Calculated properties

1. zinc-blende ZnSe in F-43m, Li on Zn's site next to Li on Zn's site, charge 0, atom: Se with 1 Se at 2.45 Å, 1 Li at 2.52 Å and 2 Zn at 2.52 Å, 2.5 Å from the defect: r²SCAN ΔSCF (remark: such values missed their lab check, which had only other elements) initial-state contribution to the Se 3d core-level shift relative to the perfect crystal 0.92 eV
2. β-Si3N4(0001) with 6.0 NH2 and 6.0 NH per nm², reaction N-GaEt2* + N2H4 → N-GaEt(NHNH2)* + C2H6 (co-reactant's ligand exchange; following N-H* + GaEt3 → N-GaEt2* + C2H6; the grafted Ga is bonded to one N and one NH2 of the surface), 1.50 nm² cell: RPBE//r²SCAN+rVV10 (remark: r2SCAN+rVV10 missed its lab check on barriers) energy barrier relative to the adsorbed reactants 1.62 eV, transition-state energy relative to the separated reactants 1.54 eV, reverse activation barrier from an intermediate 2.21 eV
3. Ta (elemental tantalum) in Im-3m, No. 229, randomly placed Nb atoms on Ta sites, 25.0 defects per 100 lattice sites: r²SCAN on PBEsol geometries approximate percentage of the projected density of states at EF on Ta atoms 77 %, approximate percentage of the projected density of states at EF on Nb atoms 23 %
4. the reaction SiH3N(CH3)2* → SiH2N(CH3)2* + H* on Si-terminated NbSi2(10-12) precovered with 16.3 F per nm², 1.53 nm² cell: harmonic transition-state theory on optB88-vdW//rev-vdW-DF2 (remark: the same calculation in rev-vdW-DF2 missed its lab check on clean surfaces' barriers; the layer has a lower arrangement that the search missed; the surface itself rearranges; the layer rearranges into a higher form than its reference, and a lower one may exist; may include a further rebuilding of the surface; may be too fast, as any rise to the separated fragments isn't counted) log10 of the reactive uptake coefficient at 300 °C, excluding site blocking by the layer -8.1
5. perovskite cell of 8 SrTiO3 units with 6 of its strontium atoms replaced by lead, one stress-free SQS supercell, P4mm symmetry, apc ≤ bpc ≤ cpc: r²SCAN+rVV10 (remark: not checked against measurements; omits the quantum motion that keeps real SrTiO3 non-polar; includes local shifts around the defects) mean Ti polar displacement along the a axis 0.000 Å, avg. Ti polar shift ∥ b 0.000 Å, average c-axis polar displacement of titanium atoms 0.268 Å
6. the gas-phase dissociative ionization e⁻ + SnCl3(NMe2) → SnCl2(NMe2) + Cl⁺ + 2 e⁻: CCSD(T)//ωB97X-D3(BJ) (remark: not checked against measurements) thermochemical threshold at 0 K 16.26 eV
7. (1-102) face of alpha-phase Al2O3, hydroxylated to 4.1 terminally bound and 4.1 bridge-bonded OH per nm², C atom (in CH3; bonded to 3 H, and to Al of the surface) of reacted AlMe3 (split into C2H6Al (on Al and O) and CH3 (on Al)), surface coverage 0.82 nm⁻²: PBEsol ΔSCF on r²SCAN+rVV10 geometries (remark: not checked against measurements; other products may be lower) ΔEB(C 1s) relative to gaseous Me3Al (reference C bound to 3 H and Al) -1.93 eV
8. Al(CH3)2Cl + CH3SH → Al(CH3S)(CH3)Cl + CH4 (gas-phase protonolysis): transition-state theory with Eckart tunneling on PW6B95-D3(BJ)//ωB97X-D3(BJ) (remark: the same calculation in ωB97M-V missed its lab check on rates) log10 k at 100 °C (high-pressure limit, k in cm³ molecule⁻¹ s⁻¹) -16.9, log10 k at 200 °C (high-pressure limit, k in cm³ molecule⁻¹ s⁻¹) -16.4, log10 k at 300 °C (high-pressure limit, k in cm³ molecule⁻¹ s⁻¹) -16.1, log10 k at 400 °C (high-pressure limit, k in cm³ molecule⁻¹ s⁻¹) -15.8
9. P vacancy near the pseudomorphic In0.5Ga0.5P/GaAs(001) interface, z = 0.7 Å into In0.5Ga0.5P, with z = 0 at interface 1, site surrounded by 3 Ga and 1 In nearest neighbours: hybrid DFT (HSE06) (remark: one site in one model; this method missed its lab check) a_iso (69Ga, atom with the most spin, q = -2) 1477.6 MHz
10. bixbyite diindium trioxide in Ia-3, No. 206, magnesium–molybdenum defect pair (Mg_In–Mo_In), charge +1, spin 1/2, on the In site with 6 O at a mean 2.18 Å and the In site with 6 O at a mean 2.19 Å, about C1 symmetry, nucleus: O with 1 Mo at 1.94 Å and 3 In at 2.29 to 2.32 Å, 1.94 Å from the atom with the most spin: r²SCAN on HSE06 geometries (remark: in a test radical the isotropic part was over 25% off the all-electron value) ¹⁷O isotropic hyperfine coupling constant -8.61 MHz, anisotropic ¹⁷O hyperfine coupling constant b (A∥ = a + 2b) -6.98 MHz
11. adsorbate-free Al(111), Cl atom (bonded to Si, and to Al of the surface; one of 2 alike) of intact adsorbed SiHCl3, surface coverage 0.91 nm⁻²: r²SCAN ΔSCF on r²SCAN+rVV10 geometries (remark: its lab check passed, but had no case like this; partly dissociated, with a bond stretched by over 18%; at best metastable, as a reacted form is lower) EB(Cl 2p3/2) (EF = 0, calibrated to one experimental line) 198.74 eV
12. monolayer TiOCl2 (NbOI2 type), second-lowest form kept from a search in a 1×2 cell, on the polar form's lattice, space group Pmma: r²SCAN+rVV10 (remark: not checked against measurements; only roughly relaxed, and may have returned to the polar or another known form) total energy with respect to the polar structure -1 meV per 8-atom cell, magnitude of the potential step across it 0.00 V, thickness from atomic positions (z_max − z_min) 3.36 Å
13. elemental silicon-I, interstitial cobalt (Co_i), charge 0, spin 1/2, about D3d symmetry, nucleus: Si with 1 Co at 2.33 Å and 4 Si at 2.33 to 2.43 Å, 2.33 Å from the atom with the most spin, mean of 6 alike: DD-PBE0 on HSE06 geometries (remark: not HSE06's ground state; the isotropic part lacks core polarization) isotropic ²⁹Si hyperfine parameter A_iso 9.96 MHz, anisotropic part b of the silicon-29 hyperfine interaction (where A∥ = a + 2b) -0.41 MHz
14. non-crystalline In-Ga oxide of metal composition In:Ga = 1:5, O atom (bonded to 2 Ga; 3.91 Å from the defect) at an O vacancy holding two H (charge +2; as one H on metal and a hydroxyl; the missing O was bonded to 3 Ga; nearest metals Ga at 1.8 Å, Ga at 2.1 Å, Ga at 2.1 Å, Ga at 3.1 Å and Ga at 3.6 Å): HSE06 on r²SCAN geometries (remark: such values missed their lab check; a learned potential made the glass) ¹⁷O quadrupole coupling C_Q (eQV_zz/h) 5.50 MHz
15. H-covered InN(0001)-(2×2) surface with N adatoms, reaction CH3(g) + H* → CH4(g) (abstraction by a radical) at a surface N adatom, 1.30 nm² surface cell: transition-state theory on r²SCAN+rVV10 (remark: this method missed its lab check on barriers; a higher saddle may lie on the way; an electron probably moves on adsorption; the barrier may be largely the molecule's release from another site; the surface has already gained unpaired spins) base-10 logarithm of the rate constant (s⁻¹) at 400 °C, with the adsorbed state as the initial state 5.7, base-10 logarithm of the rate constant (s⁻¹) at 550 °C, with the adsorbed state as the initial state 7.1, base-10 logarithm of the rate constant (s⁻¹) at 700 °C, with the adsorbed state as the initial state 8.1
16. reaction [La(H2PO4)(H2O)8]²⁺ + H2PO4⁻ ⇌ [La(H2PO4)2(H2O)7]⁺ + H2O in aqueous solution, ligand, in any protonation state: phosphate: r²SCAN-D4/SMD//B3LYP-D4 with no outer waters (remark: the same calculation in ωB97M-V/SMD missed its lab check; the method's mean absolute error on like measurements is 10.1 log units) binding constant expressed as log10 K at 25 °C 6.3
17. RuTi in Pm-3m, No. 221, interstitial oxygen (O_i), P_O2 = 1 bar, solid solution only, compounds not considered: PBEsol on rescaled r²SCAN geometries (remark: not checked against measurements; beyond the dilute limit, so only a formal value) log₁₀ ceq (dissolved O atoms per host atom, T = 100 °C) 15.9, log₁₀ ceq (dissolved O atoms per host atom, T = 400 °C) 6.9, log₁₀ ceq (dissolved O atoms per host atom, T = 800 °C) 2.8
18. AuAl2 (gold dialuminide) in Fm-3m, No. 225, indium substitutional on gold (In_Au), element-rich limits at μi = μi(pure element) or where a vacancy formation energy reaches zero, other compounds neglected: optB86b-vdW on r²SCAN geometries (remark: not checked against measurements) In impurity formation energy in the Au-rich limit, referenced to bulk In 2.29 eV, In impurity formation energy in the Al-rich limit, referenced to bulk In 0.97 eV
19. AlCl3 adsorbed on Al-terminated D023-ZrAl3(110): optB88-vdW//rev-vdW-DF2 (remark: the same calculation in rev-vdW-DF2 missed its lab check on binding energies) ΔG_ads (harmonic approximation, 200 °C, 10 Pa) -0.94 eV, ΔG_ads (harmonic approximation, 300 °C, 10 Pa) -0.69 eV, ΔG_ads (harmonic approximation, 400 °C, 10 Pa) -0.45 eV
20. initially bare Ru(10-10), after adsorbing 8.7 I per nm², 0.92 nm² cell: RPBE//r²SCAN+rVV10 (remark: its electronic state is in doubt; r2SCAN+rVV10 missed its lab check on level shifts; r2SCAN+rVV10's magnetism here may be an artefact) Φ 4.65 eV, work function shift with respect to the unmodified surface 0.08 eV
21. gas-phase dissociation AlCl2(iPr-amd) → AlCl(iPr-amd) + Cl, iPr-amd: N,N'-diisopropylacetamidinato: PBE0-D3(BJ)//ωB97X-D3(BJ) (remark: not checked against measurements) D_0 5.27 eV
22. lone W adatom on the Sn-alloyed Cu(111) surface, with Sn in 25% of top-layer sites: r²SCAN+rVV10 (remark: the adatom is metastable, as it's lower once it enters or rearranges the surface; functionals disagree on its spin; the added element's arrangement is assumed) adatom–surface-atom exchange energy -1.458 eV
23. CuAu-ordered GaAlAs2 in P-4m2, Re on Al's site, an ordered alloy: hybrid DFT (HSE06) nearest-neighbor Re-As distance (charge state +2) 2.39 Å, Re off-site displacement, q = +2 0.03 Å, nearest-neighbor Re-As distance (charge state +1) 2.39 Å, Re off-site displacement, q = +1 0.02 Å, nearest-neighbor Re-As distance (charge state 0) 2.39 Å, Re off-site displacement, q = 0 0.01 Å
24. clean h-La2O3(0001) surface, surface O atom (bonded to 3 La, and to C of the adsorbate; 0.5 Å above the adsorbate-free surface's top heavy atom) beside intact adsorbed acetic acid, surface coverage 0.83 nm⁻²: r²SCAN ΔSCF on r²SCAN+rVV10 geometries (remark: its lab check passed, but had no case like this; the substrate's O line converged slowly; at best metastable, as a reacted form is lower; a little less sure, as it converged slowly) O 1s binding energy shift relative to the substrate peak 2.08 eV, ΔBE_final(O 1s) vs. substrate peak 0.91 eV
25. Mo(110)/m-HfO2(010)/Mo(110) MIM structure with 5.6 added oxygen atoms per nm², O atom (bonded to 1 Hf at 1.97 Å and 2 Mo at 2.03 to 2.09 Å; 3.4 Å from the defect's centre; 1.3 Å outside the electrode's outer plane) at Y on Hf's site (3.0 Å into the monoclinic HfO2(010) from the electrode's outer plane) in a stack: DFT (r2SCAN) (remark: one small model of the interface; atoms move off their sites) Bader charge on O in the ground state -1.28 e
26. non-crystalline Ga-Zn oxide of metal composition Ga:Zn = 5:1, O atom (bonded to 3 Ga at 1.80 to 1.92 Å), undefected host, quenched structure no. 3: DFT (r2SCAN) (remark: such values missed their lab check; a learned potential made the glass) ¹⁷O quadrupole coupling C_Q (eQV_zz/h) 5.42 MHz, asymmetry ηQ of the quadrupole coupling tensor 0.45
27. gas-phase oxidative addition of CH3CH2I to IrH(PF3)3 to form IrH(C2H5)I(PF3)3: ωB97M-V//ωB97X-D3(BJ) (remark: this method missed its lab check on activation energies; backside and radical paths weren't searched) ΔH‡(298 K) relative to separated reactants on the singlet surface 66.5 kJ/mol
28. amorphous Ga2O3, O atom (bonded to 3 Ga; 2.96 Å from the defect) at an O vacancy (charge 0; the missing O was bonded to 3 Ga; nearest metals Ga at 1.6 Å, Ga at 1.8 Å, Ga at 2.1 Å, Ga at 3.1 Å and Ga at 3.3 Å): HSE06 on r²SCAN geometries (remark: such values missed their lab check; a learned potential made the glass) ¹⁷O quadrupole coupling C_Q (eQV_zz/h) 6.10 MHz
29. Cd atom inserted into amorphous Si3N4, in charge state +2, EF = (E_VBM + E_CBM)/2, averaged over the most favourable site per cell: DD-PBE0 on r²SCAN geometries (remark: not checked against measurements; a learned potential made the glass; the guest binds to a flaw of the glass in some cells) solution energy relative to an isolated Cd atom 0.86 eV
30. non-crystalline In-Zn oxide of metal composition In:Zn = 1:2, O atom (bonded to 1 In and 3 Zn; 3.12 Å from the defect) at an O vacancy holding two H (charge 0; as two H on metals; the missing O was bonded to 2 In and 2 Zn; nearest metals Zn at 1.9 Å, In at 2.4 Å, Zn at 2.6 Å, In at 2.8 Å and Zn at 3.0 Å): HSE06 on r²SCAN geometries (remark: such values missed their lab check; a learned potential made the glass) ¹⁷O quadrupole coupling C_Q (eQV_zz/h) -3.22 MHz
31. ligand-exchange pathway from RuOF4 + AlI3 to RuOF3I + AlFI2 in the gas phase: transition-state theory with Eckart tunneling on ωB97M-V//ωB97X-D3(BJ) (remark: not checked against measurements; in ωB97M-V at 300 °C it's limited by collisions, so only an upper bound; overstated, as the saddle lies below the reactants) base-10 logarithm of the high-pressure-limit probability of reaction per collision at 100 °C 0.0, base-10 logarithm of the high-pressure-limit probability of reaction per collision at 200 °C 0.0, base-10 logarithm of the high-pressure-limit probability of reaction per collision at 300 °C 0.0, base-10 logarithm of the high-pressure-limit probability of reaction per collision at 400 °C 0.0
32. gas-phase ion-pair formation e⁻ + ZnEt(iPr) → ZnEt⁻ + iPr⁺ + e⁻: CCSD(T)//ωB97X-D3(BJ) (remark: not checked against measurements) thermochemical threshold at 0 K 9.35 eV